Computed values

α-cristobalite SiO2(101) terminated by 4.9 non-geminal single silanol groups per nm², reaction O-W(NtBu)2(NMe2)* + OH → O-W(NtBu)2(OH)* + NMe2 (ligand's substitution by a radical; following O-H* + W(NtBu)2(NMe2)2 → O-W(NtBu)2(NMe2)* + HNMe2; the grafted W is bonded to one O of the surface), 1.63 nm² surface cell; rev-vdW-DF2//r2SCAN+rVV10 (remark: not checked against measurements; depends on whether the radical takes a hydrogen bond; the surface has already gained unpaired spins); activation barrier from the adsorbed state 0.45 eV; effective energy barrier including the desorption step (largest climb from any state to any later state) 0.78 eV
acid dissociation [Fe(C2H8N2)(H2O)4]²⁺ ⇌ [Fe(C2H8N2)(OH)(H2O)3]⁺ + H⁺ in water, ligand, in any protonation state: ethylenediamine; ωB97M-V/C-PCM//B3LYP-D4 with no outer waters and a literature proton hydration energy (remark: the same calculation in ωB97M-V/SMD missed its lab check); dissociation constant (pKa, 25 °C) 7.8
indium gallium oxide (amorphous, 1 In per 5 Ga), O atom (of a hydroxyl; neighbours Ga at 1.86 Å (which has 5 O), In at 2.26 Å (6 O); H at 0.982 Å; 0.98 Å from the defect) at interstitial H (charge +1; as a hydroxyl; nearest metals Ga at 2.3 Å, Ga at 2.5 Å, Ga at 2.7 Å, In at 2.9 Å and In at 3.1 Å); DFT (r2SCAN) (remark: not checked against measurements; a learned potential made the glass; without the cell's charged background, about 0.2 eV higher per unit of positive charge; with the core hole its sign may differ); ΔEB(O 1s, initial state) with respect to the pristine-film O average 0.12 eV; O 1s binding energy shift in the initial-state approximation, relative to the same atom without the defect 0.84 eV
beta-silicon nitride, interstitial sodium atom, charge state +1; r2SCAN + T-matrix (remark: not checked against measurements; the defect's scattering is probably a little low; a charged defect's resonance can depend on the cell's size; this method makes the pure crystal's conductivity far too high; rough, as an atom is too loosely held to be harmonic); f_res,min from the phonon scattering phase shifts, sharp or broad resonance 0.80 THz